Simulation summary

When adsorbed HCOOH on a molybdenum (321) surface already covered with 1.2 ethylbenzene molecules per square nanometer (1.67 nm² cell, PhEt: ethylbenzene) is calculated with optB88-vdW//rev-vdW-DF2 (remark: the same calculation in rev-vdW-DF2 missed its lab check on clean surfaces), the adsorption energy ΔE_ads (exothermic negative) is -1.85 eV.
When a Ge dopant on a Te site in zinc blende ZnTe (1E20 defects/cc, defect charge -2, free-carrier scattering off) is calculated with r2SCAN + T-matrix and Boltzmann transport (remark: this method missed its lab check on dopants that give free carriers; the defect's scattering is probably a little low; the change in the bonds probably reaches beyond the atoms calculated), the κ_L (300 K, boundary MFP 20 nm) is 2.65 W/mK, the κ_L (300 K, boundary MFP 100 nm) is 5.47 W/mK and the κ_L (300 K, boundary MFP 1000 nm) is 10.7 W/mK.
When a shorted capacitor of wurtzite Al0.67Sc0.33N (0001) on Pt(111) and under Au(111) (8 cation planes thick, ordered alloy with zigzag chains of the rarer cation, fcc Pt and fcc Au strained to fit the film, abrupt single-domain model) is calculated with LDA on r2SCAN+rVV10 geometries (remark: not checked against measurements), the difference in average electron barrier height of the two interfaces (polarization up minus down) is -0.54 eV and the energy per unit area for upward polarization relative to downward is -0.21 J m-2.
We ran ωB97X-D3(BJ) on the transition state of the gas-phase insertion SiF4 + SiHCl → SiHClFSiF3 (singlet path) and found that its imaginary frequency ν‡ (absolute value) is 183 1/cm and its Hirshfeld charge of the first reactant fragment is -0.14 e.
When an O atom (bonded to 1 In, 1 Ga and 2 Zn; 3.69 Å from the defect) at an O vacancy holding two H (charge +2; as one H on metal and a hydroxyl; the missing O was bonded to 4 In; nearest metals In at 2.2 Å, In at 2.2 Å, In at 2.5 Å, Zn at 3.0 Å and In at 3.1 Å) in amorphous indium gallium zinc oxide with an atomic ratio of In:Ga:Zn = 2:1:3 is calculated with r2SCAN (remark: such values missed their lab check; a learned potential made the glass; includes a lasting rearrangement of the glass), the NQCC C_Q for ¹⁷O is 1.39 MHz and the electric-field-gradient (EFG) asymmetry η is 0.57.
When one adsorbed Zn atom on an Cu(110) substrate is calculated with transition-state theory on r2SCAN+rVV10 (remark: this method missed its lab check on barriers), the jump rate per path in the next-easiest direction after the easiest at 25 °C is 0.31 s⁻¹, the jump rate per path in the next-easiest direction after the easiest at 100 °C is 140 s⁻¹, the jump rate per path in the next-easiest direction after the easiest at 250 °C is 150000 s⁻¹ and the jump rate per path in the next-easiest direction after the easiest at 400 °C is 7.3e+06 s⁻¹.
We ran r2SCAN + T-matrix and Boltzmann transport on a Ta dopant on an Al site in sapphire (aluminium oxide) (neutral charge state, spin moment 2 μ_B, defect density 1×10²⁰ cm⁻³, within the RTA at 300 K) (remark: this method missed its lab check; leaves out scattering by the defect's spin or reorientation; may not be converged in the phonon mesh) and found that its frequency at which the cumulative κ_L reaches 50% of its total is 5.5 THz and its mean free path below which phonons carry 50% of the heat is 23 nm.
When the band of the Si-O stretch of OH bonded to Si (mixed with the motion of the slab's own bonds; the lower in wavenumber of 2 such; 4 modes per cell) at the reacting site before the step O-H* + O-Ru(C5H5)* → (O)2Ru* + CpH (earlier: RuCp2 binds at O-H and loses Cp as CpH) on a-SiO2 terminated by OH at an areal density of 4.1 nm⁻² (cell area 1.5 nm²) is calculated with PBEsol (remark: such values missed their lab check in r2SCAN+rVV10; one small patch, and a learned potential made the glass), the harmonic band position averaged over modes with intensities as weights is 910 1/cm.
When 2H-WSe2 (P63/mmc) with Hf on 4.17% of the W sites (6.7×10²⁰ cm⁻³) (bulk layered crystal, periodic array of neutral dopants, at the undoped r2SCAN+rVV10 lattice, no spin-orbit coupling) is calculated with r2SCAN on r2SCAN+rVV10 geometries (remark: not checked against measurements), the Fermi level position below the VBM in a rigid-band model of the undoped host with the same number of holes is 0.391 eV and the DOS at the Fermi level in the rigid-band approximation (undoped host, same hole density) is 8.7e+21 per eV per cm³.
When Sb migration by the vacancy mechanism in RhAl (space group Pm-3m) (on Al's site, paired with a vacancy of Al) is calculated with RPBE on r2SCAN geometries (remark: the same calculation in r2SCAN missed its lab check; an upper bound), the diffusion activation energy at constant vacancy concentration is 1.42 eV.
When a supported Co_4 cluster on NH2- and NH-covered β-Si3N4(10-10) (4.5 and 4.5 per nm², respectively) (no reaction with the surface) is calculated with PBEsol (remark: the same calculation in r2SCAN+rVV10 missed its lab check; may include a change of the surface itself; an atom lies within the surface; the flat form isn't level), the energy of the non-flat (heaped or upright) geometry referenced to the flat-lying geometry is -0.04 eV.
When Ta(CH3)2(NH)Cl2* dissociation into Ta(CH3)2Cl2* + NH* on the nitrogen-terminated (10-11) surface of ε-TaN is calculated with r2SCAN+rVV10//rev-vdW-DF2 (remark: the same calculation in rev-vdW-DF2 missed its lab check; the barrier may be far too high, as the path may not begin at the reactant's lowest pose; only an estimate, as no saddle converged), the activation barrier relative to the adsorbed reactant is 0.77 eV.
We ran r2SCAN on an O vacancy with added H and F near the interface of orthorhombic Hf0.5Zr0.5O2(100) on amorphous SiO2 (located 0.3 Å inside the orthorhombic Hf0.5Zr0.5O2 layer from interface 1) (remark: one site in one model; the same calculation in HSE06 missed its lab check) and found that its CTL (+2/0) relative to the o-Hf0.5Zr0.5O2 VBM is 2.73 eV and its CTL (0/-2) relative to the o-Hf0.5Zr0.5O2 VBM is 4.26 eV.
When OH adsorbed on amorphous Ta2O5 with 4.7 OH per nm² (coverage 0.79 per nm², reacted: OH2 (with H from the surface, unbound)) is calculated with HSE06-D3//r2SCAN+rVV10 (remark: not checked against measurements; one small patch, and a learned potential made the glass; the surface is metastable, as it has a lower form; other products may be lower), the energy change on reactive adsorption of the gas-phase molecule (negative if exothermic) is -1.09 eV.
We ran HSE06 on a vanadium dopant on an Al site in wurtzite aluminium nitride (space group P6_3mc) (minimum-energy configuration at every charge state) (remark: not checked against measurements) and found that its algebraically smallest eigenvalue of P_ij, the elastic dipole tensor, in the 0 charge state (positive if the crystal expands) is 2.8 eV, its intermediate eigenvalue of the elastic dipole tensor in charge state 0 (positive for lattice expansion) is 5.8 eV and its largest eigenvalue of the defect force-dipole tensor at charge 0 (positive when the defect expands the lattice) is 5.8 eV.
When a S dopant on an As site in zinc blende aluminium arsenide (net charge +1 e) is calculated with r2SCAN (remark: such values missed their lab check; one k-point can split like atoms by about 0.3 eV), the average change in arsenic 3d binding energy from its perfect-crystal value for 11 atoms 4.0 Å from the defect center (initial-state approximation) is 0.36 eV.
We ran HSE06 on r2SCAN geometries on an O atom (bonded to 4 Zn; to 1 In and 3 Zn without the defect; 3.93 Å from the defect) at an O vacancy holding one H (charge -1; as H on metal; the missing O was bonded to 2 In and 2 Zn; nearest metals Zn at 2.1 Å, In at 2.2 Å, In at 2.3 Å, Zn at 2.8 Å and Zn at 3.0 Å) in a-In-Zn-O (cation ratio In:Zn = 1:3) (remark: such values missed their lab check; a learned potential made the glass; it may ionize in a larger cell; metals trap two of the electrons, and in HSE06 such forms are almost never as stable as charge +1) and found that its NQCC C_Q for ¹⁷O is -2.54 MHz.
We ran HSE06 on a Zr dopant on a La site complexed with an interstitial H atom in hexagonal lanthanum(III) oxide (space group P-3m1) (minimum-energy configuration at every charge state) (remark: not checked against measurements) and found that its relaxation volume at charge +2, Fermi level at the top of the valence band is 3.5 Å3, its relaxation volume for q = +2, E_F at the CBM is 5.1 Å3, its biaxial strain coefficient of the formation energy ((001) plane, tensile strain positive) in charge state +2, Fermi energy at the valence-band maximum is 80 meV/%, its rate of change of the formation energy with uniaxial-stress tensile strain along [100], q = +2, Fermi energy at the valence band edge, lowest value over orientations is -23 meV/% and its upper limit over orientations of the formation energy vs. tensile strain slope, uniaxial stress along [100], charge +2, Fermi energy at the valence band edge is 32 meV/%.
When a Cl atom (in Cl3Si; bonded to Si; one of 3 alike) of reacted SiCl4 (split into Cl3Si (on Ge) and Cl (on Si)) on pristine Si0.5Ge0.5(100) with buckled dimers in a p(2×2) arrangement (0.82 nm⁻² coverage) is calculated with HSE06 ΔSCF on r2SCAN+rVV10 geometries (remark: not checked against measurements; one random arrangement of the alloy; other products may be lower), the Cl 2p3/2 binding energy minus that of Cl bonded to Si in gaseous SiCl4 is -2.02 eV.
When a suspended (100)-oriented film, 1.18 nm in thickness, of AlMo3 (space group Pm-3n) (9 atomic planes, top and bottom surfaces both Al/Mo-terminated, 300 K, in-plane transport along the more conductive <100> direction) is calculated with PBEsol on rescaled r2SCAN geometries (remark: not checked against measurements), the ballistic conductance normalised to width is 12.4 G₀/nm, the Sharvin conductance per unit cross section G_Sh/A is 0.820 ×10¹⁵ S/m², the per-area ballistic conductance ratio (G/A)/(G/A)_bulk is 1.47 and the σ/σ_bulk in the constant relaxation time approximation with τ = τ_bulk is 1.33.
We ran r2SCAN on an O atom (bonded to 2 In and 2 Zn; 3.29 Å from the defect) at an O vacancy (charge 0; the missing O was bonded to 2 In and 2 Zn; nearest metals In at 1.7 Å, Zn at 2.1 Å, Zn at 2.4 Å, In at 2.6 Å and Zn at 3.2 Å) in a-In-Zn-O (cation ratio In:Zn = 1:2) (remark: such values missed their lab check; a learned potential made the glass; it may ionize in a larger cell) and found that its NQCC C_Q for ¹⁷O is 2.04 MHz and its electric-field-gradient (EFG) asymmetry η is 0.46.
We ran r2SCAN on an O atom (bonded to 2 In and 2 Zn at 1.95 to 2.26 Å) in a-In-Zn-O (cation ratio In:Zn = 2:1) (non-defective cell, melt-quench realization 3) (remark: such values missed their lab check; a learned potential made the glass; the sign means little, as η is near 1) and found that its NQCC C_Q for ¹⁷O is 2.80 MHz and its electric-field-gradient (EFG) asymmetry η is 0.92.
We ran LAK with a full core hole on r2SCAN geometries on an O atom (neighbours Ga at 1.81 Å (which has 4 O), Ga at 1.90 Å (3 O), Zn at 1.96 Å (4 O); 3.1 Å from the defect) at an O vacancy (charge 0; the missing O was bonded to 3 Ga; nearest metals Ga at 1.5 Å, Ga at 1.5 Å, Ga at 2.4 Å, Ga at 2.9 Å and Ga at 3.3 Å) in a-Ga-Zn-O (cation ratio Ga:Zn = 5:1) (spectrum broadened by 1 eV, photon energies calibrated using the experimental ZnO peak) (remark: not checked against measurements; a learned potential made the glass) and found that its oxygen K-edge photoabsorption cross section at peak 1 of 3 is 1.03 Mb, its σ_abs at O K-edge peak 2 of 3 is 0.86 Mb and its oxygen K-edge X-ray absorption cross section at peak 3 of 3 is 0.36 Mb.
When Ta-doped β-Ga2O3 (C2/m, 4.17% of Ga sites substituted, 1.6×10²¹ cm⁻³) (periodic neutral impurity centers of C_1h symmetry, 6 O in the first coordination shell, pristine r2SCAN lattice vectors, non-SOC calculation) is calculated with r2SCAN (remark: not checked against measurements), the lowest majority-spin CBM sublevel shift (doped minus undoped) is -0.016 eV, the spectral weight of the lowest level arising from conduction-band-edge splitting in the majority-spin channel is 90 %, the 2nd-lowest majority-spin CBM sublevel shift (doped minus undoped) is 0.425 eV and the w_2 of the split conduction band minimum (majority spin) is 8 %.
When Y–Ce co-doped polar o-phase HfO2 (Pca2_1) with Y on 6.25% and Ce on 3.12% of cation sites, compensated by vacancies on 1.56% of O sites (0 GPa, Hf29Y2CeO63 quasirandom supercell, single configuration) is calculated with PBEsol (remark: not checked against measurements), the ⟨ε_∞⟩ is 5.17.
We ran transition-state theory on RPBE//r2SCAN+rVV10 on the etch step (*Si)2(*SiH)Si(NH2) + HCl(g) → (*Si)2SiCl(NH2) + *SiH2 (HCl breaking the Si-Si dimer bond) on NH2/H-terminated Si(100)-(2×1) (one of each per dimer, all NH2 on one side of the row) (1.18 nm² surface cell) (remark: r2SCAN+rVV10 missed its lab check on barriers; a higher saddle may lie on the way) and found that its log10(r/s⁻¹) for barrier crossing per vacant site from the gas at 1 Torr and 250 °C is -7.5 and its log10(r/s⁻¹) for barrier crossing per vacant site from the gas at 1 Torr and 600 °C is -3.2.
We ran r2SCAN ΔSCF on HSE06 geometries on an O atom (bonded to 1 H at 1.00 Å and 2 Ga at 1.80 to 2.00 Å; bonded to the added H; 2.4 Å into the amorphous InGaZnO4 from the interface) at an O vacancy with added 2 H (charge +4; 1.9 Å into the amorphous InGaZnO4 from the interface) in a stack of amorphous Al2O3 on amorphous InGaZnO4 (remark: atoms' shifts narrowly missed their lab check; one small model of the interface; includes a wider rearrangement of the stack; atoms move off their sites; the passivant doesn't stay bonded at the defect) and found that its O 1s core-level shift with respect to the mean binding energy in the interior of a-InGaZnO4 without the defect is 2.66 eV.
We ran PBEsol on Cl_Mo at the (103)[010] symmetric tilt grain boundary in C11b MoSi2 (solute concentration at the boundary of 1 atom/0.99 nm²) (remark: not checked against measurements) and found that its E_seg at the most stable segregation site, relative to a substitutional site in bulk MoSi2 (negative if bound) is -0.92 eV.
We ran HSE06 on r2SCAN geometries on a Ga atom (bonded to 4 O; 3.85 Å from the defect) at interstitial H (charge -1; as H on metal; nearest metals Ga at 1.7 Å, Ga at 1.9 Å, In at 3.3 Å, Ga at 3.4 Å and Ga at 3.4 Å) in amorphous In-Ga oxide (In:Ga = 1:2) (remark: such values missed their lab check; a learned potential made the glass; usually not the lowest form at this charge) and found that its ⁷¹Ga quadrupolar coupling constant C_Q is 23.8 MHz.
When a Co dopant on a B site in boron nitride (BN) (space group F-43m) (total magnetic moment 1 μB for q = +1 and 2 μB for q = 0) is calculated with r2SCAN (remark: this method missed its lab check), the (0/+) charge transition level above the VBM is 0.93 eV and the (0/+) charge transition level below the CBM is 4.06 eV.
We ran rev-vdW-DF2//r2SCAN+rVV10 on the removal of one surface atom as SiF4(g) on 4H-SiC(000-1) with one H on each top C atom, after adsorbing 6.1 HF per nm² (0.98 nm² surface cell) (remark: not checked against measurements; a rebuilt layer, which a real surface needn't reach; an upper bound; on the hexagonally stacked one of this polytype's two terraces) and found that its ΔE_removal at the most favorable site found, with any ligands drawn from the surface is 2.78 eV.
We ran LAK on r2SCAN geometries on InAlP2 (P-4m2) with 3.12% of the P sites occupied by Se (6.8×10²⁰ cm⁻³) (long-range-ordered alloy, regularly spaced neutral dopants, constrained to the pristine r2SCAN cell, no SO coupling) (remark: not checked against measurements) and found that its E(lowest split CBM level, doped) − E_CBM(undoped) is -0.130 eV, its unfolded spectral weight of the lowest component of the split conduction band minimum is 45 %, its ΔE of the second-lowest split CBM level (doped minus undoped) is 0.023 eV and its unfolded spectral weight of the second-lowest component of the split conduction band minimum is 50 %.